When a free-standing (111) film of 6 cation layers cut from monoclinic (P21/c) ZrO2 (bare, doped with 1 Ge for Zr per 49 Å² cell, dopants in the outermost cation layer) is calculated with r2SCAN+rVV10 (remark: not checked against measurements; includes a lasting rearrangement of the host), the solution energy (taking up rutile GeO2 and giving off monoclinic ZrO2) is 0.392 eV per Ge and the change on doping in the vacuum-level step (face near the dopants minus far face) is 0.40 eV.